{"compound": "reaction Pt(MeCp)(CH2)(CH3)2* → Pt(MeCp)(CH3)2* + CH2* on Si-terminated PtSi(011) (axes b < a < c)", "method": "rev-vdW-DF2", "remark": "this method missed its lab check; the barrier may be far too high, as the path may not begin at the reactant's lowest pose", "activation barrier from the adsorbed reactant [eV]": 1.31}
{"compound": "reaction Al(N(CH3)2)2(iPr-amd)* → Al(N(CH3)2)2* + iPr-amd* on Al/Ni-terminated NiAl(110)", "system": "iPr-amd: N,N'-diisopropylacetamidinate", "method": "rev-vdW-DF2", "remark": "this method missed its lab check; the barrier may be too low, as DFT didn't follow the whole path", "activation barrier from the adsorbed reactant [eV]": 0.62, "energy of the transition state relative to the gas-phase reactant [eV]": -1.37}
{"compound": "the reaction Co(CH2CHCH2)(CO)* → Co(CO)* + CH2CHCH2* on Al/Co-terminated CoAl(110)", "method": "r²SCAN+rVV10//rev-vdW-DF2", "remark": "the same calculation in rev-vdW-DF2 missed its lab check; a structure isn't fully relaxed; the energy of spin polarization is rev-vdW-DF2's; may be too high, as its change with spin is borrowed; the slab's lower magnetic state isn't used", "activation barrier from the adsorbed reactant [eV]": 1.12}
{"compound": "reaction IrCp(CO)* → Ir(Cp)* + CO* on Al/Ir-terminated IrAl(110)", "method": "r²SCAN+rVV10//rev-vdW-DF2", "remark": "the same calculation in rev-vdW-DF2 missed its lab check", "activation barrier from the adsorbed reactant [eV]": 0.07}
{"compound": "bond scission in cyclo[C(C(C)(CH3))CCC(CH)CHCH]* that forms cyclo[C(C(C)(CH3))CCC(C)CHCH]* and an adatom of H on Ru(0001)", "method": "optB88-vdW//rev-vdW-DF2", "remark": "the same calculation in rev-vdW-DF2 missed its lab check", "activation barrier from the adsorbed reactant [eV]": 0.59}
{"compound": "the reaction SiCl3CH3* → CH3* + SiCl3* on Si-terminated TiSi(210) (axes b < c < a)", "method": "rev-vdW-DF2", "remark": "this method missed its lab check; a lower path, on which other bonds change too, may exist", "activation barrier from the adsorbed reactant [eV]": 1.97, "energy of the transition state relative to the gas-phase reactant [eV]": 1.35}
{"compound": "elementary step CH3N(CH3)CH2CHN(CH3)CH3* + * → CH3N(CH3)CH2CN(CH3)CH3* + H* on Co(0001)", "method": "optB88-vdW//rev-vdW-DF2", "remark": "the same calculation in rev-vdW-DF2 missed its lab check", "activation barrier from the adsorbed reactant [eV]": 0.48}
{"compound": "Mo(NH)Cl2* → MoNCl2* + H* on the Mo/N-terminated β-Mo2N(001) surface", "method": "rev-vdW-DF2", "remark": "this method missed its lab check; the barrier may be too low, as DFT didn't follow the whole path", "activation barrier from the adsorbed reactant [eV]": 0.89}
{"compound": "SiBrCl* → SiCl* + Br* on Si-terminated HfSi(210) (b < c < a)", "method": "r²SCAN+rVV10//rev-vdW-DF2", "remark": "the same calculation in rev-vdW-DF2 missed its lab check", "activation barrier from the adsorbed reactant [eV]": 0.16}
{"compound": "reaction Cu(dmap)2* → Cu(CH3N(CH3)CH2CH(CH2)O)(dmap)* + H* on Al-terminated θ-CuAl2(001) precovered with 1.6 dmap per nm²", "system": "1.83 nm² cell, dmap: 1-dimethylamino-2-propoxide", "method": "r²SCAN+rVV10//rev-vdW-DF2", "remark": "the same calculation in rev-vdW-DF2 missed its lab check on clean surfaces' barriers; the layer rearranges into a higher form than its reference, and a lower one may exist; the surface itself rearranges; a lower path, on which other bonds change too, may exist", "activation barrier from the adsorbed reactant [eV]": 2.15}
{"compound": "the reaction TiF4* → TiF3* + F* on Si-terminated C54-TiSi2(111) precovered with 8.8 Si per nm²", "system": "1.36 nm² cell", "method": "rev-vdW-DF2", "remark": "this method missed its lab check on clean surfaces' barriers; DFT didn't follow the whole path; the saddle is mainly another motion than the bond's breaking", "activation barrier from the adsorbed reactant [eV]": 0.57, "reverse activation barrier from the separately adsorbed products [eV]": 0.61, "energy of the transition state relative to the gas-phase reactant [eV]": 0.32, "energy of the transition state less that on the clean surface, both relative to the gas [eV]": 0.37}
{"compound": "loss of one H atom from adsorbed N2H4 to the Mo(110) surface, leaving NH2NH* and H*, at a CH2CHCH2 precoverage of 2.7 per nm²", "system": "A = 1.12 nm²", "method": "r²SCAN+rVV10//rev-vdW-DF2", "remark": "the same calculation in rev-vdW-DF2 missed its lab check on clean surfaces' barriers", "activation barrier from the adsorbed reactant [eV]": 0.56, "reverse activation barrier from the separately adsorbed products [eV]": 2.17, "energy of the transition state less that on the clean surface, both relative to the gas [eV]": 0.68}
{"compound": "elementary step SiF2* + * → SiF* + F* on Ir(211)", "method": "optB88-vdW//rev-vdW-DF2", "remark": "the same calculation in rev-vdW-DF2 missed its lab check", "activation barrier from the adsorbed reactant [eV]": 0.94, "energy of the transition state relative to the gas-phase reactant [eV]": -2.38}
{"compound": "SiH3N(CH3)2* dissociation to N(CH3)2* + SiH3* on Si-precovered NiSi(111) (Ni/Si termination, 2.6 Si adatoms nm⁻²)", "system": "A = 1.16 nm²", "method": "RPBE//rev-vdW-DF2", "remark": "the reactant is unbound in this method, so this means little", "activation barrier from the adsorbed reactant [eV]": 0.40}
{"compound": "the reaction CH3NH* → CH3* + NH* on Al-terminated γ-TiAl(110)", "method": "optB88-vdW//rev-vdW-DF2", "remark": "the same calculation in rev-vdW-DF2 missed its lab check", "activation barrier from the adsorbed reactant [eV]": 1.69}
{"compound": "reaction Al(C2H5)* → Al* + C2H5* on Al/Sc-terminated Al3Sc(111) precovered with 13.8 Al per nm²", "system": "A = 1.16 nm²", "method": "optB88-vdW//rev-vdW-DF2", "remark": "the same calculation in rev-vdW-DF2 missed its lab check on clean surfaces' barriers; the saddle has no imaginary mode on a rigid slab", "activation barrier from the adsorbed reactant [eV]": 0.77, "reverse activation barrier from the separately adsorbed products [eV]": 0.44, "energy of the transition state less that on the clean surface, both relative to the gas [eV]": -0.15}